Relaxed structures from a DFT study of these cases:
- a 2-atom Mg cluster on Co(0001)
- a single Mg adatom on Co(0001)
- a 3-atom Mg cluster on Co(0001)
- a 4-atom Mg cluster on Co(0001)

They can include metastable forms and reference structures, such as a clean host or a free molecule. Learned potentials proposed many of the starting structures, and made any amorphous part.

A slab (Co64Mg, net moment 111 μB), relaxed in RPBE with the first 32 atoms held:
65
Lattice="10.0624 0 0 5.0312 8.7143 0 0 0 25.014" pbc="T T F"
Co 0 0 2.042
Co 2.516 0 2.042
Co 5.031 0 2.042
Co 7.547 0 2.042
Co 1.258 2.179 2.042
Co 3.773 2.179 2.042
Co 6.289 2.179 2.042
Co 8.804 2.179 2.042
Co 2.516 4.357 2.042
Co 5.031 4.357 2.042
Co 7.547 4.357 2.042
Co 10.062 4.357 2.042
Co 3.773 6.536 2.042
Co 6.289 6.536 2.042
Co 8.804 6.536 2.042
Co 11.32 6.536 2.042
Co 2.516 1.452 4.087
Co 5.031 1.452 4.087
Co 7.547 1.452 4.087
Co 10.062 1.452 4.087
Co 3.773 3.631 4.087
Co 6.289 3.631 4.087
Co 8.804 3.631 4.087
Co 11.32 3.631 4.087
Co 5.031 5.81 4.087
Co 7.547 5.81 4.087
Co 10.062 5.81 4.087
Co 12.578 5.81 4.087
Co 6.289 7.988 4.087
Co 8.804 7.988 4.087
Co 11.32 7.988 4.087
Co 13.836 7.988 4.087
Co 2.516 0.005 6.165
Co 5.035 0.002 6.169
Co 10.06 0.002 6.17
Co 1.261 2.179 6.179
Co 3.771 2.179 6.179
Co 6.287 2.18 6.173
Co 8.807 2.18 6.173
Co 2.516 4.357 6.173
Co 5.03 4.36 6.179
Co 7.547 4.354 6.169
Co 10.064 4.36 6.179
Co 3.775 6.533 6.179
Co 6.285 6.534 6.165
Co 8.809 6.534 6.165
Co 11.319 6.534 6.179
Co 12.578 8.712 6.173
Co 5.031 1.451 8.141
Co 7.547 1.453 8.135
Co 10.064 1.451 8.141
Co 3.774 3.631 8.134
Co 6.29 3.633 8.141
Co 8.804 3.633 8.141
Co 11.32 3.631 8.134
Co 7.547 5.792 8.128
Co 12.579 5.81 8.134
Co 6.275 7.997 8.129
Co 8.82 7.997 8.128
Co 11.319 7.988 8.142
Co 13.838 7.988 8.141
Co 2.516 1.433 8.159
Co 5.048 5.82 8.159
Co 10.046 5.819 8.159
Mg 7.552 7.26 10.288

A slab (Co64Mg, net moment 111 μB), relaxed in RPBE with the first 32 atoms held:
65
Lattice="10.0624 0 0 5.0312 8.7143 0 0 0 25.014" pbc="T T F"
Co 0 0 2.042
Co 2.516 0 2.042
Co 5.031 0 2.042
Co 7.547 0 2.042
Co 1.258 2.179 2.042
Co 3.773 2.179 2.042
Co 6.289 2.179 2.042
Co 8.804 2.179 2.042
Co 2.516 4.357 2.042
Co 5.031 4.357 2.042
Co 7.547 4.357 2.042
Co 10.062 4.357 2.042
Co 3.773 6.536 2.042
Co 6.289 6.536 2.042
Co 8.804 6.536 2.042
Co 11.32 6.536 2.042
Co 2.516 1.452 4.087
Co 5.031 1.452 4.087
Co 7.547 1.452 4.087
Co 10.062 1.452 4.087
Co 3.773 3.631 4.087
Co 6.289 3.631 4.087
Co 8.804 3.631 4.087
Co 11.32 3.631 4.087
Co 5.031 5.81 4.087
Co 7.547 5.81 4.087
Co 10.062 5.81 4.087
Co 12.578 5.81 4.087
Co 6.289 7.988 4.087
Co 8.804 7.988 4.087
Co 11.32 7.988 4.087
Co 13.836 7.988 4.087
Co 2.52 0.003 6.173
Co 10.059 0.003 6.173
Co 1.258 2.178 6.179
Co 3.774 2.179 6.176
Co 6.29 2.183 6.184
Co 8.805 2.179 6.176
Co 2.517 4.358 6.179
Co 5.032 4.353 6.173
Co 7.547 4.353 6.173
Co 10.062 4.358 6.179
Co 6.29 6.536 6.166
Co 8.809 6.538 6.173
Co 11.321 6.536 6.176
Co 13.833 6.539 6.173
Co 10.06 8.713 6.184
Co 12.582 8.713 6.184
Co 2.516 1.45 8.139
Co 10.063 1.449 8.139
Co 5.032 1.452 8.138
Co 7.546 1.452 8.139
Co 3.776 3.633 8.139
Co 8.802 3.633 8.139
Co 11.32 3.631 8.132
Co 5.02 5.803 8.126
Co 7.558 5.803 8.126
Co 10.06 5.811 8.139
Co 12.581 5.811 8.139
Co 6.289 8.002 8.126
Co 11.32 7.989 8.139
Co 6.289 3.65 8.164
Co 8.788 7.979 8.164
Co 13.853 7.979 8.165
Mg 6.286 6.54 10.293

A slab (Co64Mg, net moment 117.1 μB), relaxed in r2SCAN+rVV10 with the first 32 atoms held:
65
Lattice="9.8556 0 0 4.9278 8.5352 0 0 0 24.5" pbc="T T F"
Co 0 0 2
Co 2.464 0 2
Co 4.928 0 2
Co 7.392 0 2
Co 1.232 2.134 2
Co 3.695 2.134 2
Co 6.16 2.134 2
Co 8.623 2.134 2
Co 2.464 4.268 2
Co 4.928 4.268 2
Co 7.392 4.268 2
Co 9.855 4.268 2
Co 3.695 6.402 2
Co 6.16 6.402 2
Co 8.623 6.402 2
Co 11.087 6.402 2
Co 2.464 1.422 4.003
Co 4.928 1.422 4.003
Co 7.392 1.422 4.003
Co 9.855 1.422 4.003
Co 3.695 3.556 4.003
Co 6.16 3.556 4.003
Co 8.623 3.556 4.003
Co 11.087 3.556 4.003
Co 4.928 5.691 4.003
Co 7.392 5.691 4.003
Co 9.855 5.691 4.003
Co 12.32 5.691 4.003
Co 6.16 7.824 4.003
Co 8.623 7.824 4.003
Co 11.087 7.824 4.003
Co 13.552 7.824 4.003
Co 2.464 0.003 6.065
Co 4.934 0.004 6.069
Co 9.85 0.004 6.069
Co 1.235 2.133 6.079
Co 3.693 2.133 6.079
Co 6.158 2.135 6.074
Co 8.625 2.135 6.074
Co 2.464 4.268 6.068
Co 4.927 4.271 6.079
Co 7.392 4.26 6.069
Co 9.856 4.271 6.079
Co 3.698 6.399 6.08
Co 6.157 6.4 6.064
Co 8.626 6.4 6.064
Co 11.085 6.399 6.08
Co 12.32 8.533 6.074
Co 2.464 1.399 8.027
Co 4.925 1.422 8.004
Co 7.392 1.423 7.996
Co 9.858 1.422 8.004
Co 3.696 3.556 7.993
Co 6.159 3.559 8.004
Co 8.624 3.559 8.004
Co 11.087 3.556 7.993
Co 4.948 5.702 8.027
Co 7.392 5.67 7.989
Co 9.835 5.702 8.027
Co 12.32 5.691 7.993
Co 6.143 7.834 7.99
Co 8.641 7.834 7.989
Co 11.085 7.822 8.004
Co 13.554 7.822 8.004
Mg 7.395 7.111 10.112

A slab (Co64Mg2, net moment 111.5 μB), relaxed in RPBE with the first 32 atoms held:
66
Lattice="10.0624 0 0 5.0312 8.7143 0 0 0 25.014" pbc="T T F"
Co 0 0 2.042
Co 2.516 0 2.042
Co 5.031 0 2.042
Co 7.547 0 2.042
Co 1.258 2.179 2.042
Co 3.773 2.179 2.042
Co 6.289 2.179 2.042
Co 8.804 2.179 2.042
Co 2.516 4.357 2.042
Co 5.031 4.357 2.042
Co 7.547 4.357 2.042
Co 10.062 4.357 2.042
Co 3.773 6.536 2.042
Co 6.289 6.536 2.042
Co 8.804 6.536 2.042
Co 11.32 6.536 2.042
Co 2.516 1.452 4.087
Co 5.031 1.452 4.087
Co 7.547 1.452 4.087
Co 10.062 1.452 4.087
Co 3.773 3.631 4.087
Co 6.289 3.631 4.087
Co 8.804 3.631 4.087
Co 11.32 3.631 4.087
Co 5.031 5.81 4.087
Co 7.547 5.81 4.087
Co 10.062 5.81 4.087
Co 12.578 5.81 4.087
Co 6.289 7.988 4.087
Co 8.804 7.988 4.087
Co 11.32 7.988 4.087
Co 13.836 7.988 4.087
Co 5.025 0.004 6.167
Co 7.555 0.004 6.168
Co 1.258 2.181 6.183
Co 3.775 2.171 6.168
Co 6.291 2.181 6.183
Co 8.805 2.179 6.172
Co 10.063 4.348 6.166
Co 5.036 4.354 6.161
Co 7.546 4.354 6.183
Co 12.575 4.362 6.176
Co 6.297 6.54 6.166
Co 8.798 6.54 6.166
Co 11.33 6.531 6.172
Co 13.83 6.537 6.175
Co 5.03 8.713 6.184
Co 7.55 8.713 6.187
Co 2.517 1.454 8.144
Co 7.545 1.453 8.137
Co 10.063 1.452 8.137
Co 3.781 3.606 8.112
Co 8.805 3.634 8.137
Co 5.058 5.819 8.106
Co 10.036 5.804 8.107
Co 6.29 7.986 8.145
Co 11.314 8.013 8.111
Co 5.03 1.449 8.151
Co 6.269 3.643 8.168
Co 11.328 3.647 8.168
Co 7.548 5.81 8.15
Co 12.573 5.813 8.2
Co 8.824 7.976 8.176
Co 13.826 7.974 8.169
Mg 3.906 5.032 10.313
Mg 11.169 6.61 10.32

A slab (Co64Mg2, net moment 111.6 μB), relaxed in RPBE with the first 32 atoms held:
66
Lattice="10.0624 0 0 5.0312 8.7143 0 0 0 25.014" pbc="T T F"
Co 0 0 2.042
Co 2.516 0 2.042
Co 5.031 0 2.042
Co 7.547 0 2.042
Co 1.258 2.179 2.042
Co 3.773 2.179 2.042
Co 6.289 2.179 2.042
Co 8.804 2.179 2.042
Co 2.516 4.357 2.042
Co 5.031 4.357 2.042
Co 7.547 4.357 2.042
Co 10.062 4.357 2.042
Co 3.773 6.536 2.042
Co 6.289 6.536 2.042
Co 8.804 6.536 2.042
Co 11.32 6.536 2.042
Co 2.516 1.452 4.087
Co 5.031 1.452 4.087
Co 7.547 1.452 4.087
Co 10.062 1.452 4.087
Co 3.773 3.631 4.087
Co 6.289 3.631 4.087
Co 8.804 3.631 4.087
Co 11.32 3.631 4.087
Co 5.031 5.81 4.087
Co 7.547 5.81 4.087
Co 10.062 5.81 4.087
Co 12.578 5.81 4.087
Co 6.289 7.988 4.087
Co 8.804 7.988 4.087
Co 11.32 7.988 4.087
Co 13.836 7.988 4.087
Co 0.013 -0.001 6.179
Co 2.504 -0.001 6.178
Co 5.043 0.006 6.16
Co 7.537 0.006 6.161
Co 3.77 2.179 6.179
Co 6.29 2.182 6.18
Co 8.81 2.179 6.18
Co 11.321 2.182 6.185
Co 5.029 4.354 6.176
Co 7.55 4.354 6.176
Co 10.066 4.361 6.183
Co 12.576 4.361 6.183
Co 3.77 6.529 6.164
Co 6.29 6.54 6.174
Co 8.809 6.529 6.164
Co 11.321 6.531 6.193
Co 5.03 1.453 8.144
Co 7.549 1.453 8.144
Co 3.772 3.631 8.141
Co 6.289 3.636 8.141
Co 8.807 3.63 8.141
Co 11.32 3.634 8.137
Co 5.032 5.799 8.133
Co 7.545 5.797 8.132
Co 8.843 8.005 8.089
Co 13.798 8.004 8.09
Co 2.519 1.437 8.158
Co 10.06 1.436 8.159
Co 10.047 5.824 8.171
Co 12.593 5.824 8.17
Co 6.291 7.984 8.218
Co 11.32 7.99 8.16
Mg 4.716 7.345 10.326
Mg 7.875 7.328 10.325

A slab (Co64Mg2, net moment 116.8 μB), relaxed in r2SCAN+rVV10 with the first 32 atoms held:
66
Lattice="9.8556 0 0 4.9278 8.5352 0 0 0 24.5" pbc="T T F"
Co 0 0 2
Co 2.464 0 2
Co 4.928 0 2
Co 7.392 0 2
Co 1.232 2.134 2
Co 3.695 2.134 2
Co 6.16 2.134 2
Co 8.623 2.134 2
Co 2.464 4.268 2
Co 4.928 4.268 2
Co 7.392 4.268 2
Co 9.855 4.268 2
Co 3.695 6.402 2
Co 6.16 6.402 2
Co 8.623 6.402 2
Co 11.087 6.402 2
Co 2.464 1.422 4.003
Co 4.928 1.422 4.003
Co 7.392 1.422 4.003
Co 9.855 1.422 4.003
Co 3.695 3.556 4.003
Co 6.16 3.556 4.003
Co 8.623 3.556 4.003
Co 11.087 3.556 4.003
Co 4.928 5.691 4.003
Co 7.392 5.691 4.003
Co 9.855 5.691 4.003
Co 12.32 5.691 4.003
Co 6.16 7.824 4.003
Co 8.623 7.824 4.003
Co 11.087 7.824 4.003
Co 13.552 7.824 4.003
Co 4.921 0.004 6.067
Co 7.405 0.006 6.063
Co 1.235 2.134 6.08
Co 3.7 2.119 6.063
Co 6.163 2.135 6.084
Co 8.626 2.132 6.068
Co 4.933 4.265 6.053
Co 7.392 4.264 6.084
Co 9.857 4.253 6.063
Co 12.317 4.275 6.083
Co 6.174 6.406 6.063
Co 8.616 6.406 6.067
Co 11.099 6.395 6.066
Co 13.544 6.4 6.084
Co 4.93 8.533 6.08
Co 7.398 8.532 6.09
Co 2.468 1.419 8.005
Co 4.934 1.42 8.018
Co 7.393 1.418 7.994
Co 9.86 1.42 7.993
Co 3.702 3.52 7.965
Co 6.139 3.569 8.033
Co 8.628 3.557 7.994
Co 11.104 3.575 8.037
Co 4.963 5.702 7.965
Co 7.397 5.686 8.019
Co 9.837 5.675 7.958
Co 6.165 7.823 8.005
Co 8.653 7.808 8.045
Co 11.092 7.846 7.958
Co 13.545 7.8 8.037
Co 12.313 5.695 8.085
Mg 3.868 4.877 10.12
Mg 10.879 6.516 10.135

A slab (Co64Mg3, net moment 111.4 μB), relaxed in RPBE with the first 32 atoms held:
67
Lattice="10.0624 0 0 5.0312 8.7143 0 0 0 25.014" pbc="T T F"
Co 0 0 2.042
Co 2.516 0 2.042
Co 5.031 0 2.042
Co 7.547 0 2.042
Co 1.258 2.179 2.042
Co 3.773 2.179 2.042
Co 6.289 2.179 2.042
Co 8.804 2.179 2.042
Co 2.516 4.357 2.042
Co 5.031 4.357 2.042
Co 7.547 4.357 2.042
Co 10.062 4.357 2.042
Co 3.773 6.536 2.042
Co 6.289 6.536 2.042
Co 8.804 6.536 2.042
Co 11.32 6.536 2.042
Co 2.516 1.452 4.087
Co 5.031 1.452 4.087
Co 7.547 1.452 4.087
Co 10.062 1.452 4.087
Co 3.773 3.631 4.087
Co 6.289 3.631 4.087
Co 8.804 3.631 4.087
Co 11.32 3.631 4.087
Co 5.031 5.81 4.087
Co 7.547 5.81 4.087
Co 10.062 5.81 4.087
Co 12.578 5.81 4.087
Co 6.289 7.988 4.087
Co 8.804 7.988 4.087
Co 11.32 7.988 4.087
Co 13.836 7.988 4.087
Co 5.038 0.004 6.189
Co 7.549 0.004 6.187
Co 10.059 0.004 6.189
Co 3.782 2.183 6.166
Co 6.293 2.179 6.186
Co 8.805 2.179 6.187
Co 11.315 2.182 6.166
Co 2.518 4.359 6.18
Co 5.034 4.351 6.166
Co 7.549 4.353 6.189
Co 10.063 4.351 6.166
Co 6.302 6.543 6.159
Co 8.795 6.543 6.159
Co 11.328 6.542 6.166
Co 13.831 6.541 6.166
Co 7.549 8.702 6.158
Co 2.517 1.418 8.081
Co 7.548 1.453 8.142
Co 5.063 5.828 8.082
Co 10.034 5.828 8.082
Co 5.015 1.457 8.169
Co 10.081 1.457 8.169
Co 3.793 3.622 8.166
Co 6.279 3.645 8.169
Co 8.818 3.646 8.169
Co 11.305 3.62 8.166
Co 7.548 5.811 8.159
Co 12.578 5.831 8.167
Co 6.291 7.989 8.158
Co 8.805 7.989 8.158
Co 11.317 7.973 8.168
Co 13.843 7.972 8.169
Mg 2.526 2.549 10.352
Mg 11.009 5.245 10.353
Mg 4.075 5.264 10.353

A slab (Co64Mg3, net moment 111.4 μB), relaxed in RPBE with the first 32 atoms held:
67
Lattice="10.0624 0 0 5.0312 8.7143 0 0 0 25.014" pbc="T T F"
Co 0 0 2.042
Co 2.516 0 2.042
Co 5.031 0 2.042
Co 7.547 0 2.042
Co 1.258 2.179 2.042
Co 3.773 2.179 2.042
Co 6.289 2.179 2.042
Co 8.804 2.179 2.042
Co 2.516 4.357 2.042
Co 5.031 4.357 2.042
Co 7.547 4.357 2.042
Co 10.062 4.357 2.042
Co 3.773 6.536 2.042
Co 6.289 6.536 2.042
Co 8.804 6.536 2.042
Co 11.32 6.536 2.042
Co 2.516 1.452 4.087
Co 5.031 1.452 4.087
Co 7.547 1.452 4.087
Co 10.062 1.452 4.087
Co 3.773 3.631 4.087
Co 6.289 3.631 4.087
Co 8.804 3.631 4.087
Co 11.32 3.631 4.087
Co 5.031 5.81 4.087
Co 7.547 5.81 4.087
Co 10.062 5.81 4.087
Co 12.578 5.81 4.087
Co 6.289 7.988 4.087
Co 8.804 7.988 4.087
Co 11.32 7.988 4.087
Co 13.836 7.988 4.087
Co 0.013 0.005 6.162
Co 2.516 0.001 6.201
Co 5.034 0.001 6.201
Co 7.535 0.006 6.162
Co 1.261 2.166 6.162
Co 3.775 2.172 6.194
Co 6.288 2.166 6.162
Co 8.806 2.179 6.192
Co 2.526 4.363 6.171
Co 5.024 4.363 6.171
Co 7.558 4.366 6.162
Co 10.054 4.366 6.162
Co 3.775 6.527 6.171
Co 6.296 6.54 6.194
Co 8.806 6.535 6.201
Co 11.315 6.54 6.194
Co 6.324 3.611 8.077
Co 11.286 3.611 8.077
Co 13.836 8.028 8.077
Co 2.512 1.471 8.176
Co 5.037 1.471 8.176
Co 7.547 1.453 8.16
Co 10.063 1.453 8.16
Co 3.775 3.617 8.169
Co 8.805 3.632 8.16
Co 5.045 5.817 8.169
Co 7.534 5.797 8.176
Co 10.077 5.797 8.176
Co 12.566 5.817 8.169
Co 6.272 7.983 8.176
Co 8.805 7.989 8.155
Co 11.339 7.983 8.176
Mg 5.349 4.178 10.349
Mg 12.264 4.172 10.349
Mg 13.836 6.899 10.349

A slab (Co64Mg3, net moment 111.1 μB), relaxed in RPBE with the first 32 atoms held:
67
Lattice="10.0624 0 0 5.0312 8.7143 0 0 0 25.014" pbc="T T F"
Co 0 0 2.042
Co 2.516 0 2.042
Co 5.031 0 2.042
Co 7.547 0 2.042
Co 1.258 2.179 2.042
Co 3.773 2.179 2.042
Co 6.289 2.179 2.042
Co 8.804 2.179 2.042
Co 2.516 4.357 2.042
Co 5.031 4.357 2.042
Co 7.547 4.357 2.042
Co 10.062 4.357 2.042
Co 3.773 6.536 2.042
Co 6.289 6.536 2.042
Co 8.804 6.536 2.042
Co 11.32 6.536 2.042
Co 2.516 1.452 4.087
Co 5.031 1.452 4.087
Co 7.547 1.452 4.087
Co 10.062 1.452 4.087
Co 3.773 3.631 4.087
Co 6.289 3.631 4.087
Co 8.804 3.631 4.087
Co 11.32 3.631 4.087
Co 5.031 5.81 4.087
Co 7.547 5.81 4.087
Co 10.062 5.81 4.087
Co 12.578 5.81 4.087
Co 6.289 7.988 4.087
Co 8.804 7.988 4.087
Co 11.32 7.988 4.087
Co 13.836 7.988 4.087
Co 2.518 0.001 6.177
Co 5.034 0.001 6.182
Co 7.545 0 6.182
Co 10.061 0.002 6.177
Co 1.258 2.176 6.173
Co 3.775 2.182 6.183
Co 6.29 2.179 6.177
Co 8.804 2.181 6.182
Co 2.52 4.355 6.168
Co 5.03 4.355 6.183
Co 7.549 4.355 6.182
Co 10.059 4.356 6.168
Co 3.777 6.538 6.173
Co 6.29 6.534 6.177
Co 8.803 6.537 6.174
Co 11.32 6.541 6.168
Co 2.514 1.455 8.143
Co 5.03 1.452 8.136
Co 7.548 1.452 8.135
Co 10.064 1.455 8.142
Co 6.289 3.632 8.135
Co 11.32 3.62 8.129
Co 5.029 5.809 8.143
Co 7.55 5.809 8.142
Co 10.054 5.814 8.132
Co 12.589 5.816 8.127
Co 6.289 7.988 8.135
Co 8.806 7.986 8.143
Co 13.834 7.986 8.143
Co 3.756 3.641 8.159
Co 8.822 3.641 8.158
Co 11.321 7.969 8.158
Mg 11.344 5.078 10.344
Mg 11.383 5.137 13.389
Mg 11.457 5.24 16.689

A slab (Co64Mg3, net moment 111.1 μB), relaxed in RPBE with the first 32 atoms held:
67
Lattice="10.0624 0 0 5.0312 8.7143 0 0 0 25.014" pbc="T T F"
Co 0 0 2.042
Co 2.516 0 2.042
Co 5.031 0 2.042
Co 7.547 0 2.042
Co 1.258 2.179 2.042
Co 3.773 2.179 2.042
Co 6.289 2.179 2.042
Co 8.804 2.179 2.042
Co 2.516 4.357 2.042
Co 5.031 4.357 2.042
Co 7.547 4.357 2.042
Co 10.062 4.357 2.042
Co 3.773 6.536 2.042
Co 6.289 6.536 2.042
Co 8.804 6.536 2.042
Co 11.32 6.536 2.042
Co 2.516 1.452 4.087
Co 5.031 1.452 4.087
Co 7.547 1.452 4.087
Co 10.062 1.452 4.087
Co 3.773 3.631 4.087
Co 6.289 3.631 4.087
Co 8.804 3.631 4.087
Co 11.32 3.631 4.087
Co 5.031 5.81 4.087
Co 7.547 5.81 4.087
Co 10.062 5.81 4.087
Co 12.578 5.81 4.087
Co 6.289 7.988 4.087
Co 8.804 7.988 4.087
Co 11.32 7.988 4.087
Co 13.836 7.988 4.087
Co 0.005 0.003 6.172
Co 7.543 0.003 6.172
Co 1.258 2.18 6.177
Co 3.774 2.182 6.183
Co 6.29 2.179 6.177
Co 8.805 2.178 6.179
Co 2.516 4.354 6.175
Co 5.032 4.353 6.172
Co 7.547 4.358 6.179
Co 10.064 4.358 6.179
Co 3.774 6.536 6.164
Co 6.294 6.539 6.173
Co 8.806 6.536 6.177
Co 11.318 6.538 6.175
Co 7.544 8.713 6.185
Co 10.065 8.713 6.183
Co 7.548 1.449 8.14
Co 10.062 1.448 8.14
Co 2.515 1.452 8.14
Co 5.031 1.452 8.139
Co 6.286 3.634 8.139
Co 8.805 3.631 8.133
Co 11.325 3.634 8.139
Co 5.038 5.804 8.123
Co 7.543 5.811 8.14
Co 10.067 5.812 8.139
Co 12.575 5.808 8.131
Co 8.804 7.988 8.14
Co 13.834 7.998 8.122
Co 3.774 3.648 8.161
Co 6.271 7.978 8.165
Co 11.336 7.98 8.162
Mg 3.825 6.573 10.348
Mg 3.774 6.363 13.385
Mg 3.706 5.995 16.677

A slab (Co64Mg3, net moment 115.6 μB), relaxed in r2SCAN+rVV10 with the first 32 atoms held:
67
Lattice="9.8556 0 0 4.9278 8.5352 0 0 0 24.5" pbc="T T F"
Co 0 0 2
Co 2.464 0 2
Co 4.928 0 2
Co 7.392 0 2
Co 1.232 2.134 2
Co 3.695 2.134 2
Co 6.16 2.134 2
Co 8.623 2.134 2
Co 2.464 4.268 2
Co 4.928 4.268 2
Co 7.392 4.268 2
Co 9.855 4.268 2
Co 3.695 6.402 2
Co 6.16 6.402 2
Co 8.623 6.402 2
Co 11.087 6.402 2
Co 2.464 1.422 4.003
Co 4.928 1.422 4.003
Co 7.392 1.422 4.003
Co 9.855 1.422 4.003
Co 3.695 3.556 4.003
Co 6.16 3.556 4.003
Co 8.623 3.556 4.003
Co 11.087 3.556 4.003
Co 4.928 5.691 4.003
Co 7.392 5.691 4.003
Co 9.855 5.691 4.003
Co 12.32 5.691 4.003
Co 6.16 7.824 4.003
Co 8.623 7.824 4.003
Co 11.087 7.824 4.003
Co 13.552 7.824 4.003
Co 4.934 0.004 6.09
Co 7.393 0.002 6.084
Co 9.852 0.003 6.09
Co 3.704 2.136 6.063
Co 6.162 2.134 6.084
Co 8.623 2.134 6.084
Co 11.081 2.136 6.063
Co 2.465 4.268 6.082
Co 4.931 4.261 6.063
Co 7.393 4.263 6.09
Co 9.854 4.261 6.063
Co 6.176 6.411 6.058
Co 8.61 6.411 6.058
Co 11.094 6.408 6.063
Co 13.547 6.408 6.063
Co 7.393 8.518 6.058
Co 2.465 1.386 7.94
Co 4.961 5.709 7.941
Co 9.824 5.71 7.941
Co 4.906 1.429 8.028
Co 7.393 1.423 7.996
Co 9.878 1.429 8.028
Co 3.706 3.552 8.035
Co 6.145 3.573 8.028
Co 8.641 3.573 8.028
Co 11.08 3.55 8.035
Co 7.393 5.688 8.026
Co 12.319 5.701 8.035
Co 6.159 7.826 8.026
Co 8.627 7.826 8.026
Co 11.082 7.803 8.027
Co 13.558 7.802 8.028
Mg 2.472 2.486 10.18
Mg 10.774 5.147 10.18
Mg 4.002 5.161 10.18

A slab (Co64Mg3, net moment 117.2 μB), relaxed in r2SCAN+rVV10 with the first 32 atoms held:
67
Lattice="9.8556 0 0 4.9278 8.5352 0 0 0 24.5" pbc="T T F"
Co 0 0 2
Co 2.464 0 2
Co 4.928 0 2
Co 7.392 0 2
Co 1.232 2.134 2
Co 3.695 2.134 2
Co 6.16 2.134 2
Co 8.623 2.134 2
Co 2.464 4.268 2
Co 4.928 4.268 2
Co 7.392 4.268 2
Co 9.855 4.268 2
Co 3.695 6.402 2
Co 6.16 6.402 2
Co 8.623 6.402 2
Co 11.087 6.402 2
Co 2.464 1.422 4.003
Co 4.928 1.422 4.003
Co 7.392 1.422 4.003
Co 9.855 1.422 4.003
Co 3.695 3.556 4.003
Co 6.16 3.556 4.003
Co 8.623 3.556 4.003
Co 11.087 3.556 4.003
Co 4.928 5.691 4.003
Co 7.392 5.691 4.003
Co 9.855 5.691 4.003
Co 12.32 5.691 4.003
Co 6.16 7.824 4.003
Co 8.623 7.824 4.003
Co 11.087 7.824 4.003
Co 13.552 7.824 4.003
Co 2.466 0.001 6.076
Co 4.931 -0.001 6.079
Co 7.389 -0.001 6.079
Co 9.854 0.001 6.076
Co 1.232 2.124 6.068
Co 3.697 2.137 6.079
Co 6.16 2.134 6.067
Co 8.623 2.137 6.079
Co 2.466 4.266 6.062
Co 4.926 4.266 6.079
Co 7.394 4.266 6.079
Co 9.854 4.267 6.063
Co 3.705 6.407 6.068
Co 6.16 6.4 6.076
Co 8.616 6.406 6.069
Co 11.088 6.404 6.063
Co 2.463 1.428 8.007
Co 4.927 1.422 7.996
Co 7.393 1.422 7.996
Co 9.857 1.428 8.007
Co 11.088 3.54 7.987
Co 3.675 3.569 8.027
Co 6.16 3.558 7.996
Co 8.645 3.568 8.026
Co 4.923 5.689 8.007
Co 7.397 5.689 8.007
Co 9.843 5.698 7.989
Co 12.334 5.699 7.986
Co 6.16 7.824 8.001
Co 8.628 7.821 8.007
Co 11.088 7.8 8.026
Co 13.548 7.821 8.007
Mg 11.101 4.974 10.163
Mg 11.163 5.051 13.13
Mg 11.232 5.159 16.31

A slab (Co64Mg4, net moment 111.2 μB), relaxed in RPBE with the first 32 atoms held:
68
Lattice="10.0624 0 0 5.0312 8.7143 0 0 0 25.014" pbc="T T F"
Co 0 0 2.042
Co 2.516 0 2.042
Co 5.031 0 2.042
Co 7.547 0 2.042
Co 1.258 2.179 2.042
Co 3.773 2.179 2.042
Co 6.289 2.179 2.042
Co 8.804 2.179 2.042
Co 2.516 4.357 2.042
Co 5.031 4.357 2.042
Co 7.547 4.357 2.042
Co 10.062 4.357 2.042
Co 3.773 6.536 2.042
Co 6.289 6.536 2.042
Co 8.804 6.536 2.042
Co 11.32 6.536 2.042
Co 2.516 1.452 4.087
Co 5.031 1.452 4.087
Co 7.547 1.452 4.087
Co 10.062 1.452 4.087
Co 3.773 3.631 4.087
Co 6.289 3.631 4.087
Co 8.804 3.631 4.087
Co 11.32 3.631 4.087
Co 5.031 5.81 4.087
Co 7.547 5.81 4.087
Co 10.062 5.81 4.087
Co 12.578 5.81 4.087
Co 6.289 7.988 4.087
Co 8.804 7.988 4.087
Co 11.32 7.988 4.087
Co 13.836 7.988 4.087
Co 0.012 0.004 6.172
Co 5.028 -0.001 6.177
Co 7.548 0.005 6.15
Co 1.256 2.167 6.171
Co 3.761 2.178 6.179
Co 6.295 2.177 6.151
Co 8.801 2.176 6.196
Co 2.526 4.363 6.154
Co 5.02 4.366 6.158
Co 7.556 4.367 6.169
Co 10.051 4.361 6.173
Co 3.775 6.524 6.161
Co 6.296 6.54 6.192
Co 8.805 6.543 6.202
Co 11.313 6.523 6.176
Co 7.553 8.711 6.202
Co 5.017 1.495 8.128
Co 11.353 3.648 8.076
Co 6.262 3.651 8.078
Co 11.348 7.95 8.119
Co 13.838 7.959 8.086
Co 7.499 1.423 8.169
Co 10.073 1.446 8.186
Co 2.506 1.464 8.19
Co 3.772 3.635 8.155
Co 8.791 3.645 8.183
Co 5.033 5.811 8.154
Co 7.548 5.803 8.177
Co 10.069 5.793 8.194
Co 12.58 5.806 8.155
Co 6.283 7.995 8.178
Co 8.83 8.002 8.19
Mg 10.37 3.146 10.348
Mg 5.571 0.292 10.357
Mg 8.836 0.408 10.393
Mg 7.234 3.075 10.391
